First-principles data

Compound & System & Theory & Remark & Result \\
\hline
gaseous Zn(OiPr)2 & name: diisopropoxozinc & ωB97X-D3(BJ) & - & zero-point energy 5.354 eV \\
gaseous ZrCl2(NEt2)⁺ & singlet, rearranged, cation of: dichloro(diethylamido)zirconium & ωB97X-D3(BJ) & - & zero-point energy 3.868 eV \\
gaseous GeBr4 & name: germanium tetrabromide & ωB97X-D3(BJ) & - & zero-point energy 0.112 eV; lowest harmonic wavenumber 76 cm-1; highest harmonic wavenumber 357 cm-1 \\
gaseous SbH3⁺ & doublet, cation of: antimony trihydride & ωB97X-D3(BJ) & - & zero-point energy 0.536 eV \\
gaseous V(NMe2)4⁻ & triplet, anion of: tetrakis(dimethylamido)vanadium & ωB97X-D3(BJ) & - & zero-point energy 8.793 eV \\
gaseous VI2⁻ & quintet, anion of: vanadium diiodide & ωB97X-D3(BJ) & - & zero-point energy 0.031 eV \\
gaseous BH2(AsH3) & name: (arsine)dihydridoboron & ωB97X-D3(BJ) & the neutral has a lower form & zero-point energy 1.184 eV; lowest harmonic wavenumber 149 cm-1; highest harmonic wavenumber 2734 cm-1 \\
gaseous i-C3F7⁻ & singlet, anion of: heptafluoroisopropyl radical & ωB97X-D3(BJ) & - & zero-point energy 0.955 eV \\
gaseous Pd(O2CH)⁺ & singlet, cation of: (formato)palladium & ωB97X-D3(BJ) & - & zero-point energy 0.636 eV; lowest harmonic wavenumber 320 cm-1; highest harmonic wavenumber 3181 cm-1 \\
gaseous Ni(NH2)2 & name: diamidonickel & ωB97X-D3(BJ) & - & zero-point energy 1.358 eV; lowest harmonic wavenumber 145 cm-1; highest harmonic wavenumber 3673 cm-1 \\
gaseous TeH(CF3)⁻ & doublet, anion of: hydrido(trifluoromethyl)tellurium & ωB97X-D3(BJ) & - & zero-point energy 0.478 eV; lowest harmonic wavenumber 88 cm-1; highest harmonic wavenumber 2154 cm-1 \\
gaseous NI⁺ & doublet, cation of: nitrogen monoiodide & ωB97X-D3(BJ) & - & zero-point energy 0.044 eV; harmonic wavenumber 714 cm-1 \\